First-principles data

Mg-substituted wurtzite ZnS (41.7% cation-site substitution), stress-free, one quasi-random Zn28Mg20S48 cell
functional: r²SCAN+rVV10
remark: not checked against measurements
thickness-extensional coupling factor squared, k_t²: 1.9 %

sodium- and aluminum-codoped wurtzite ZnO, with 25% and 25% of cation sites occupied, respectively, stress-free, one quasi-random Zn24Na12Al12O48 cell
functional: r2SCAN meta-GGA
remark: not checked against measurements
thickness-extensional coupling factor squared, k_t²: 11.7 %